Calculated properties

## gas-phase dissociation CFCl3⁻ (much stretched) → CCl3 + F⁻
ωB97M-V//ωB97X-D3(BJ) results
remark: not checked against measurements
dissociation energy D_0: 2.03 eV

## the gas-phase dissociation La(OMe)3⁺ → La(OMe)2 + OCH3⁺ (rearranged)
ωB97M-V//ωB97X-D3(BJ) results
remark: not checked against measurements
dissociation energy D_0: 3.56 eV

## loss of F⁻ from gaseous C5F10O⁻ to give (CF3)2CFC(O)CF2, parent molecule: perfluoro(3-methyl-2-butanone)
ωB97M-V//ωB97X-D3(BJ) results
remark: not checked against measurements
dissociation energy D_0: 2.96 eV

## the gas-phase dissociation WCl4(NH2)⁻ → WCl4 + NH2⁻
ωB97M-V//ωB97X-D3(BJ) results
remark: not checked against measurements
dissociation energy D_0: 5.50 eV

## the gas-phase dissociation SnMe2(NH2)⁺ → SnMe2 + NH2⁺
ωB97M-V//ωB97X-D3(BJ) results
remark: not checked against measurements
dissociation energy D_0: 7.03 eV

## the gas-phase dissociation GeHMeCl2⁺ → GeHMeCl⁺ + Cl
ωB97M-V//ωB97X-D3(BJ) results
remark: not checked against measurements
dissociation energy D_0: 1.00 eV

## removal of one neutral oxygen atom from gaseous Ge(O)H⁻ to leave GeH⁻
ωB97M-V//ωB97X-D3(BJ) results
remark: not checked against measurements
dissociation energy D_0: 5.56 eV

## gas-phase dissociation AlMe(OMe)2⁻ → Al(OMe)2 + CH3⁻
ωB97M-V//ωB97X-D3(BJ) results
remark: not checked against measurements; the ion is at best metastable
dissociation energy D_0: 3.50 eV

## the gas-phase dissociation Zr(OMe)4(OH2)⁺ → Zr(OMe)3(OH2)⁺ + OCH3
ωB97M-V//ωB97X-D3(BJ) results
remark: not checked against measurements
dissociation energy D_0: 1.06 eV

## gas-phase dissociation Ga(CH2Ph)Cl2⁻ → Ga(CH2Ph)Cl + Cl⁻
ωB97M-V//ωB97X-D3(BJ) results
remark: not checked against measurements
dissociation energy D_0: 2.10 eV

## the gas-phase dissociation Nb(NtBu)Br⁺ → NbBr + NtBu⁺ (rearranged)
ωB97M-V//ωB97X-D3(BJ) results
remark: not checked against measurements
dissociation energy D_0: 4.52 eV

## removal of a neutral NH2 fragment from SnF(NH2)⁺ in vacuum to leave SnF⁺
ωB97M-V//ωB97X-D3(BJ) results
remark: not checked against measurements
dissociation energy D_0: 1.50 eV

## removal of one neutral chlorine atom from gaseous WHCl5⁻ to leave WHCl4⁻
ωB97M-V//ωB97X-D3(BJ) results
remark: not checked against measurements; far from the other functionals
dissociation energy D_0: 2.80 eV

## the gas-phase dissociation Si(NEt2)(OMe)3⁺ → Si(NEt2)(OMe)2 + OCH3⁺ (rearranged)
ωB97M-V//ωB97X-D3(BJ) results
remark: not checked against measurements
dissociation energy D_0: 4.94 eV

## dissociation of gaseous As(OH)2⁻ into As(OH) and OH⁻
ωB97M-V//ωB97X-D3(BJ) results
remark: not checked against measurements
dissociation energy D_0: 2.61 eV

## the gas-phase dissociation Zn(NEt2)2⁻ → Zn(NEt2) + NEt2⁻
ωB97M-V//ωB97X-D3(BJ) results
remark: not checked against measurements; the ion is at best metastable
dissociation energy D_0: 2.23 eV